Calculations on an orthorhombic (Pca2_1) Hf0.5Zr0.5O2(001) ferroelectric capacitor with O-terminated IrO2(100) electrodes at zero bias (8 cation planes thick, ordered alloy, rutile IrO2 strained to fit the film, abrupt single-domain model, polarization counted from cubic fluorite, with 1 O removed for each outermost cation at its top interface, polarized away from the top interface) with TASK on r2SCAN+rVV10 geometries (remark: the same calculation in HSE06 missed its lab check; an electrode reconstructed) yield an electron barrier (interface that the polarization points away from) of 2.83 eV, an electron barrier (interface that the polarization points toward) of 1.93 eV, a hole barrier (interface that the polarization points away from) of 2.48 eV and a hole barrier (interface that the polarization points toward) of 3.38 eV.
Calculations on an orthorhombic (Pca2_1) ZrO2(001) ferroelectric capacitor with Ti-terminated TiN(111) electrodes at zero bias (8 cation planes thick, rock-salt TiN strained to fit the film, abrupt single-domain model, polarization counted from cubic fluorite, with 1/2 O removed and 1/2 N added for each outermost cation at its top interface, polarized toward the top interface) with spin-polarized r2SCAN+rVV10 on geometries relaxed without spin (remark: the same calculation in HSE06 missed its lab check; a band edge is near the Fermi level in r2SCAN+rVV10, so carriers may spill into the film; electrons in the film probably pin an interface's barrier) yield an electron barrier (interface that the polarization points away from) of 0.82 eV, an electron barrier (interface that the polarization points toward) of 0.20 eV, a hole barrier (interface that the polarization points away from) of 3.62 eV and a hole barrier (interface that the polarization points toward) of 4.23 eV.
With PBEsol on r2SCAN+rVV10 geometries, we obtain for the Pt(111)/w-AlN(0001)/Pt(111) capacitor in short circuit (8 cation planes thick, fcc Pt strained to fit the film, abrupt single-domain model, with 1/3 N removed for each outermost cation at its top interface, polarized toward the top interface) (remark: the same calculation in HSE06 missed its lab check; an electrode reconstructed) an electron barrier (interface that the polarization points away from) of 2.92 eV, an electron barrier (interface that the polarization points toward) of 1.09 eV, a hole barrier (interface that the polarization points away from) of 1.24 eV and a hole barrier (interface that the polarization points toward) of 3.07 eV.
With PBEsol on r2SCAN+rVV10 geometries, we obtain for an orthorhombic (Pca2_1) Hf0.5Zr0.5O2(001) ferroelectric capacitor with Ta-terminated TaN(111) electrodes at zero bias (8 cation planes thick, ordered alloy, rock-salt TaN strained to fit the film, abrupt single-domain model, polarization counted from cubic fluorite, with 1 O removed for each outermost cation at its top interface, polarized away from the top interface) (remark: the same calculation in HSE06 missed its lab check) an electron barrier (interface that the polarization points away from) of 1.27 eV, an electron barrier (interface that the polarization points toward) of 1.59 eV, a hole barrier (interface that the polarization points away from) of 2.78 eV and a hole barrier (interface that the polarization points toward) of 2.46 eV.
Calculations on a shorted capacitor of polar (Pca21) ZrO2 (001) on Ti-ended TiN(111) and under Mo(110) (8 cation planes thick, rock-salt TiN and bcc Mo strained to fit the film, abrupt single-domain model, polarization counted from cubic fluorite, polarized toward the top interface) with TASK on r2SCAN+rVV10 geometries (remark: the same calculation in HSE06 missed its lab check) yield an electron barrier (interface that the polarization points away from) of 1.07 eV, an electron barrier (interface that the polarization points toward) of 1.79 eV, a hole barrier (interface that the polarization points away from) of 4.06 eV and a hole barrier (interface that the polarization points toward) of 3.33 eV.
Calculations on an orthorhombic (Pca2_1) ZrO2(001) ferroelectric capacitor with N-terminated WN(0001) electrodes at zero bias (8 cation layers, mismatch taken up by straining the NiAs-type WN, abrupt interfaces, no domain walls, P = 0 taken at cubic fluorite) with r2SCAN+rVV10 (remark: the same calculation in HSE06 missed its lab check; the electrode is strained by up to 6.8%; an electrode reconstructed) yield an electron barrier (interface that the polarization points away from) of 1.17 eV and a hole barrier (interface that the polarization points toward) of 1.18 eV.
With LDA on r2SCAN+rVV10 geometries, we obtain for a shorted capacitor of wurtzite Al0.67Sc0.33N (0001) on Pt(111) and under Au(111) (8 cation planes thick, ordered alloy with zigzag chains of the rarer cation, fcc Pt and fcc Au strained to fit the film, abrupt single-domain model, polarized away from the top interface) (remark: the same calculation in HSE06 missed its lab check) an electron barrier (interface that the polarization points away from) of 1.90 eV, an electron barrier (interface that the polarization points toward) of 1.73 eV, a hole barrier (interface that the polarization points away from) of 0.81 eV and a hole barrier (interface that the polarization points toward) of 0.98 eV.
With PBEsol with a finer k-mesh on r2SCAN+rVV10 geometries, we obtain for a wurtzite-type Al0.67Sc0.33N(0001) capacitor with Ti-terminated TiN(111) electrodes at zero bias (thickness 8 cation planes, minority-cation zigzag chains, B1 TiN at the film's in-plane lattice, abrupt single-domain model, top electrode's interfacial metal atoms all swapped for Ru, P pointing up, toward the top interface) (remark: the same calculation in HSE06 missed its lab check; the electrode is strained by up to 5.6%) an electron barrier (interface that the polarization points away from) of 0.47 eV, an electron barrier (interface that the polarization points toward) of 1.48 eV, a hole barrier (interface that the polarization points away from) of 2.39 eV and a hole barrier (interface that the polarization points toward) of 1.38 eV.
Calculations on a shorted capacitor of tetragonal (P4mm) PbZr0.5Ti0.5O3 (001) between TiC(001) electrodes (16 cation planes thick, ending in (Zr,Ti)O2 below and PbO above, ordered alloy, rock-salt TiC strained to fit the film, abrupt single-domain model, polarized away from the top interface) with LDA on r2SCAN+rVV10 geometries (remark: the same calculation in HSE06 missed its lab check; the electrode is strained by up to 7.7%; carriers spilled into the film in r2SCAN+rVV10, so barriers and fields reflect a pinned band edge, not the interface) yield an electron barrier (interface that the polarization points away from) of 1.26 eV, an electron barrier (interface that the polarization points toward) of -0.16 eV, a hole barrier (interface that the polarization points away from) of 1.11 eV and a hole barrier (interface that the polarization points toward) of 2.53 eV.
Calculations on ferroelectric orthorhombic (Pca2_1) Hf0.5Zr0.5O2(001) sandwiched between RuAl(110) electrodes under short-circuit conditions (8 cation planes thick, ordered alloy, CsCl-type RuAl strained to the film, abrupt single-domain model, polarization referenced to cubic fluorite, 1/2 O added per outermost cation at the top interface, P pointing away from the top interface) with RPBE on r2SCAN+rVV10 geometries (remark: the same calculation in HSE06 missed its lab check) yield an electron barrier (interface that the polarization points away from) of 1.46 eV, an electron barrier (interface that the polarization points toward) of 1.52 eV, a hole barrier (interface that the polarization points away from) of 2.70 eV and a hole barrier (interface that the polarization points toward) of 2.64 eV.
With LDA on r2SCAN+rVV10 geometries, we obtain for a ferroelectric Pca2_1 Hf0.5Zr0.5O2(001) film sandwiched between W(111) electrodes under short-circuit conditions (monodomain ferroelectric 8 cation layers thick, bcc W strained to be commensurate with it, ordered cation sublattice, sharp interfaces, zero of polarization at cubic fluorite) (remark: the same calculation in HSE06 missed its lab check; the electrode is strained by up to 6.7%) an electron barrier (interface that the polarization points toward) of 2.03 eV and a hole barrier (interface that the polarization points toward) of 1.98 eV.
Calculations on a short-circuited Pt(111)/Hf0.5Zr0.5O2(111)/Pt(111) capacitor with the film in the ferroelectric Pca2_1 phase (6 cation planes thick, ordered alloy, fcc Pt strained to fit the film, abrupt single-domain model, polarization counted from cubic fluorite, with 1/2 O added for each outermost cation at its top interface, polarized away from the top interface) with RPBE on r2SCAN+rVV10 geometries (remark: the same calculation in HSE06 missed its lab check; an electrode reconstructed) yield an electron barrier (interface that the polarization points away from) of 2.88 eV, an electron barrier (interface that the polarization points toward) of 2.19 eV, a hole barrier (interface that the polarization points away from) of 1.23 eV and a hole barrier (interface that the polarization points toward) of 1.92 eV.
Calculations on ferroelectric t-BaTiO3(001) (P4mm) between (001)-oriented aluminum plates with no voltage across them (17 cation planes thick, ending in BaO, fcc Al strained to fit the film, started as one domain, polarity named as it started) with LDA on r2SCAN+rVV10 geometries (remark: the same calculation in HSE06 missed its lab check; the film split into two opposed domains, so its polarization and field are only means; an electrode reconstructed; sensitive to spin; carriers spilled into the film in r2SCAN+rVV10, so barriers and fields reflect a pinned band edge, not the interface; rough, as the potential in the film isn't linear) yield an electron barrier (interface that the polarization points away from) of -0.41 eV, an electron barrier (interface that the polarization points toward) of -0.43 eV, a hole barrier (interface that the polarization points away from) of 2.14 eV and a hole barrier (interface that the polarization points toward) of 2.15 eV.
Calculations on a shorted capacitor of wurtzite AlN (0001) on Pt(111) and under Ti-ended TiN(111) (8 cation planes thick, fcc Pt and rock-salt TiN strained to fit the film, abrupt single-domain model, polarized toward the top interface) with LDA on r2SCAN+rVV10 geometries (remark: the same calculation in HSE06 missed its lab check; an electrode reconstructed) yield an electron barrier (interface that the polarization points away from) of 3.07 eV, an electron barrier (interface that the polarization points toward) of 2.24 eV, a hole barrier (interface that the polarization points away from) of 1.23 eV and a hole barrier (interface that the polarization points toward) of 2.05 eV.
Calculations on a ferroelectric Pca2_1 Hf0.5Zr0.5O2(001) film sandwiched between Mo(110) electrodes under short-circuit conditions (8 cation planes thick, ordered alloy, bcc Mo strained to fit the film, abrupt single-domain model, polarization counted from cubic fluorite, with Zr in place of all the outermost cations at its top interface, polarized toward the top interface) with HSE06 band edges on the r2SCAN+rVV10 line-up (remark: this method missed its lab check) yield an electron barrier (interface that the polarization points away from) of 2.09 eV, an electron barrier (interface that the polarization points toward) of 2.59 eV, a hole barrier (interface that the polarization points away from) of 3.69 eV and a hole barrier (interface that the polarization points toward) of 3.19 eV.
With r2SCAN+rVV10, we obtain for a shorted capacitor of polar (Pca21) Hf0.5Zr0.5O2 (111) between Ru(0001) electrodes (6 cation planes thick, ordered alloy, hcp Ru strained to fit the film, single domain, polarization counted from cubic fluorite, with Ga in place of all the outermost cations and 1/2 O removed for each outermost cation at its top interface, polarized away from the top interface) (remark: the same calculation in HSE06 missed its lab check) an electron barrier (interface that the polarization points away from) of 2.21 eV, an electron barrier (interface that the polarization points toward) of 2.03 eV, a hole barrier (interface that the polarization points away from) of 2.30 eV and a hole barrier (interface that the polarization points toward) of 2.48 eV.
Calculations on a shorted capacitor of tetragonal (P42/nmc) ZrO2 (100) between Ru(0001) electrodes (8 cation planes thick, clamped to the polar phase's lattice, pseudocubic indices, fourfold axis in the plane along the polar phase's long axis, hcp Ru strained to fit the film, abrupt single-domain model) with HSE06 band edges on the r2SCAN+rVV10 line-up (remark: this method missed its lab check; the electrode is strained by up to 5.5%; the film's middle turned polar) yield an electron barrier (mean of both interfaces) of 1.96 eV and a hole barrier (mean of both interfaces) of 3.58 eV.
With RPBE on r2SCAN+rVV10 geometries, we obtain for WZ Al0.67Sc0.33N(0001) between (0001)-oriented ruthenium plates with no voltage across them (8 cation planes thick, ordered alloy with zigzag chains of the rarer cation, hcp Ru strained to fit the film, abrupt single-domain model, with 1/3 N added for each outermost cation at its top interface, polarized away from the top interface) (remark: the same calculation in HSE06 missed its lab check) an electron barrier (interface that the polarization points away from) of 1.77 eV, an electron barrier (interface that the polarization points toward) of 1.51 eV, a hole barrier (interface that the polarization points away from) of 1.13 eV and a hole barrier (interface that the polarization points toward) of 1.39 eV.
With LDA on r2SCAN+rVV10 geometries, we obtain for a wurtzite-type Zn0.67Mg0.33O(0001) capacitor with C-terminated TiC(111) electrodes at zero bias (8-cation-layer film, minority cations ordered in zigzag chains, rocksalt TiC electrodes strained to the film lattice, monodomain) (remark: the same calculation in HSE06 missed its lab check; the electrode is strained by up to 6.1%; an electrode reconstructed; an interface reacted; a band edge may be pinned at the Fermi level) an electron barrier (interface that the polarization points away from) of 1.14 eV, an electron barrier (interface that the polarization points toward) of 0.08 eV, a hole barrier (interface that the polarization points away from) of 0.55 eV and a hole barrier (interface that the polarization points toward) of 1.61 eV.
Calculations on a shorted capacitor of tetragonal (P4mm) BaTiO3 (001) between VN(001) electrodes (16 cation planes thick, ending in TiO2 below and BaO above, rock-salt VN strained to fit the film, abrupt single-domain model, polarized toward the top interface) with PBEsol with a finer k-mesh on r2SCAN+rVV10 geometries (remark: the same calculation in HSE06 missed its lab check; carriers spilled into the film in r2SCAN+rVV10, so barriers and fields reflect a pinned band edge, not the interface) yield an electron barrier (interface that the polarization points away from) of -0.11 eV, an electron barrier (interface that the polarization points toward) of -0.01 eV, a hole barrier (interface that the polarization points away from) of 1.93 eV and a hole barrier (interface that the polarization points toward) of 1.83 eV.
Calculations on a shorted capacitor of tetragonal (P4mm) BaTiO3 (001) on SrO-ended SrRuO3(001) and under Au(001) (17 cation planes thick, ending in TiO2, cubic perovskite SrRuO3 and fcc Au strained to fit the film, abrupt single-domain model, polarized away from the top interface, reached by spontaneous reversal from the opposite polarity) with r2SCAN+rVV10 (remark: the same calculation in HSE06 missed its lab check; sensitive to the k-mesh; a band edge is near the Fermi level in r2SCAN+rVV10, so carriers may spill into the film) yield an electron barrier (interface that the polarization points away from) of 0.17 eV, an electron barrier (interface that the polarization points toward) of 0.16 eV, a hole barrier (interface that the polarization points away from) of 2.05 eV and a hole barrier (interface that the polarization points toward) of 2.07 eV.
Calculations on a wurtzite-type Ga0.67Sc0.33N(0001) capacitor with Ta-terminated TaC(111) electrodes at zero bias (ferroelectric: 8 cation layers, single domain, ordering: zigzag minority-cation chains, electrodes: rock-salt TaC strained to the ferroelectric, interfaces: abrupt) with r2SCAN+rVV10 (remark: the same calculation in HSE06 missed its lab check) yield an electron barrier (interface that the polarization points away from) of 1.18 eV, an electron barrier (interface that the polarization points toward) of 0.37 eV, a hole barrier (interface that the polarization points away from) of 2.28 eV and a hole barrier (interface that the polarization points toward) of 3.08 eV.
With PBEsol on r2SCAN+rVV10 geometries, we obtain for a tetragonal P42/nmc ZrO2 (100) film sandwiched between Pt(110) electrodes under short-circuit conditions (8-cation-layer film on the polar-phase lattice, indexed pseudocubically, 4-fold axis in the plane parallel to the polar phase's long axis, fcc Pt coherently strained to the film, sharp interfaces, monodomain) (remark: the same calculation in HSE06 missed its lab check; the electrode is strained by up to 5.3%; an electrode reconstructed) an electron barrier (mean of both interfaces) of 1.65 eV and a hole barrier (mean of both interfaces) of 2.36 eV.
Calculations on a wurtzite-type Zn0.67Mg0.33O(0001) capacitor with N-terminated VN(111) electrodes at zero bias (ferroelectric: 8 cation layers, single domain, ordering: zigzag minority-cation chains, electrodes: rock-salt VN strained to the ferroelectric, interfaces: abrupt) with PBEsol on r2SCAN+rVV10 geometries (remark: the same calculation in HSE06 missed its lab check; an electrode reconstructed; a band edge may be pinned at the Fermi level) yield an electron barrier (interface that the polarization points away from) of 0.05 eV, an electron barrier (interface that the polarization points toward) of 0.45 eV, a hole barrier (interface that the polarization points away from) of 1.57 eV and a hole barrier (interface that the polarization points toward) of 1.17 eV.